| Crystal | Space group | Case | Theory | Thermopower S with 1e+18 carriers/cm³ at 300 K [μV K⁻¹] | Thermopower S with 1e+19 carriers/cm³ at 300 K [μV K⁻¹] | Thermopower S with 1e+20 carriers/cm³ at 300 K [μV K⁻¹] | Thermopower S with 1e+21 carriers/cm³ at 300 K [μV K⁻¹] |
|---|---|---|---|---|---|---|---|
| InGa2AlS6 | C2/c | electrons | r²SCAN with spin–orbit coupling | -340 | -181 | -83 | -34 |